DFT results

zinc-blende silicon carbide, Sn(C), charge state +3, 3 unpaired electrons, free-carrier scattering neglected | PBEsol (partly with r²SCAN force constants) + T-matrix and Boltzmann transport (remark: the same calculation in r2SCAN missed its lab check on dopants that give free carriers; the defect's scattering is probably a little low; leaves out scattering by the defect's spin or reorientation; may not be converged in the phonon mesh; rough, as it's largely extrapolated to long waves; from a small supercell, whose images affect the defect strongly) | lattice part of the thermal conductivity at 300 K with 1 × 10²¹ defects per cm³: 46.0 W/(m·K)